Calculated properties

ZrFeP (P4/nmm) by r2SCAN meta-GGA → calculated band gap 0.00 eV
Tl<sub>2</sub>PdF<sub>4</sub> (C2/m) by r2SCAN meta-GGA → calculated band gap 1.88 eV
anti-CdCl2-type cesium oxide (R-3m) by HSE06 hybrid DFT → calculated band gap 2.27 eV; vs expt.: band gap = 2.0 eV
BiTa(P<sub>2</sub>O<sub>7</sub>)<sub>2</sub> (P2<sub>1</sub>/c) by r2SCAN meta-GGA → calculated band gap 3.59 eV
Sc<sub>6</sub>AlSn (P4/mmm) by r2SCAN meta-GGA → calculated band gap 0.00 eV
Cs<sub>8</sub>Sb<sub>2</sub>S (Immm) by r²SCAN+rVV10 → calculated band gap 0.78 eV
Mn2AsP (P-6m2) by HSE06 hybrid DFT → calculated band gap 0.00 eV
tin dichloride difluoride (P-1) by HSE06 hybrid DFT → calculated band gap 4.01 eV